Computed values

According to LDA, La2YFe2RuSi6 (space group C2/m) has a computed bandgap energy of 0.00 eV.
At the HSE06+D3(BJ) level, BiSbSeTe2 (space group P2/m) (+0.75% uniaxial strain along [010]) shows a computed bandgap energy of 0.18 eV.
According to PBEsol, MgAg2SnS4 (space group P-42m) has a stiffness matrix element C13 of 54.56 GPa, a stiffness matrix element C33 of 74.83 GPa, a stiffness matrix element C44 of 22.05 GPa, a Poisson's ratio ν_H in the Hill approximation of 0.383, a polycrystalline longitudinal elastic wave velocity v_l of 4.332 km/s and an isotropic aggregate V_S of 1.888 km/s.
At the r2SCAN+rVV10 level, Lu3CuAg2O6 (space group C2/m) (remark: doubtful) shows a reciprocal of the direction-averaged inverse hole effective mass of 3.973 mₑ.
At the mTASK level, ScIn3GaN5 (space group R3m) shows a m_e* of 0.16 mₑ.
At the PBEsol level, AgAlSiSe4 (space group I-4) shows a stiffness matrix element C33 of 56.07 GPa, a stiffness matrix element C44 of 29.63 GPa, a highest zone-center phonon frequency of the computed cell of 414.4 1/cm, a Poisson's ratio ν_H in the Hill approximation of 0.270, a polycrystalline longitudinal elastic wave velocity v_l of 3.715 km/s and an isotropic aggregate V_S of 2.085 km/s.
According to PBEsol, MgAg2SiS4 (space group P-42m) has a stiffness matrix element C13 of 59.29 GPa, a stiffness matrix element C33 of 86.19 GPa, a stiffness matrix element C44 of 25.39 GPa, a Poisson's ratio ν_H in the Hill approximation of 0.377, a polycrystalline longitudinal elastic wave velocity v_l of 4.872 km/s and an isotropic aggregate V_S of 2.166 km/s.
At the LDA level, FeNbF6 (space group Fm-3m) (biaxially strained by -0.5% in the (001) plane) shows a magnetic moment of 0.38 μB/atom.
According to HISS, BaPdZn2 (space group R3m) has an average volume per atom of 24.9 Å³/atom.
At the PBEsol level, PbN3Cl (space group P21/m) ([001] axis strained uniaxially by +2.4%) shows a static relative permittivity of 36.9.
At the SevenNet-0 (machine-learned potential) level, Si4C3Ge (space group Pmm2) (3 GPa) shows an average volume per atom of 12.3 Å³/atom.
According to PBEsol, VRe (space group Pm-3m) has an electron-phonon resistivity at 300 K of 9.4 uOhm cm.
According to r²SCAN, SrCa3Ga2 (space group P4mm) has an electron-phonon resistivity at 300 K of 32.9 uOhm cm.
According to vdW-DF2, LiCuInAlTe3S (space group P1) has a formation enthalpy of -0.68 eV per atom.
At the r2SCAN-L level, SiGa (space group Amm2) shows a D(E) averaged from about 0.2 eV below to about 0.2 eV above E_F of 0.412 states/eV per atom.
According to r2SCAN+D3(BJ), high-pressure delta-vanadia (+3% [001]/[010] shear strain) has a relative permittivity ε_r (electronic contribution, averaged over directions) of 7.882 and an orientationally averaged refractive index in the long-wavelength limit of 2.808. When unstrained V2O5 (Pmmn) is measured, the electronic permittivity is 4 and the refractive index is 2.42.
According to HSE06, ZrIn2Ga (space group I4/mmm) has an average volume per atom of 20.6 Å³/atom.
At the PET-OMAD-S (machine-learned potential) level, TaRu5 (space group P-62m) shows a formation enthalpy of -0.09 eV per atom.
According to PET-MAD-S 1.6 (machine-learned potential), LaInGa (space group P3m1) has an arithmetic mean of the Voigt and Reuss shear moduli of 34.51 GPa, a Hill-averaged Young's modulus of 88.11 GPa, a stiffness matrix element C11 of 122.5 GPa, a stiffness matrix element C12 of 32.54 GPa, a stiffness matrix element C13 of 52.57 GPa and a stiffness matrix element C33 of 77.56 GPa.
At the PET-OMat-S (machine-learned potential) level, Pd3Ga2 (space group I4/mmm) (remark: without LO-TO splitting) shows a highest Γ-point phonon frequency of 186 1/cm.
At the HSE06 level, TiZr2V (space group F-43m) (at the lattice parameters of TiNb2V) shows a computed bandgap energy of 0.00 eV.
At the SCAN+rVV10 level, InGaAl2N4 (space group R3m) (biaxially strained by -2.4% in the (0001) plane) shows a strain energy per atom of 18.22 meV/atom and a direction-averaged in-plane stress σ_ip (positive for tension) of -10.63 GPa.
According to r²SCAN, MgV4InN2 (space group P-6m2) has a formation enthalpy of -0.66 eV per atom.
According to r²SCAN, L12 Pt3Pd has a crystallographic density D_x of 18.94 g/cm3, an average distance from each atom to its closest neighbor of 2.778 angstrom, an a-axis lattice constant of 3.929 angstrom and an average of the 12 shortest interatomic distances from the Pd site of 2.778 angstrom.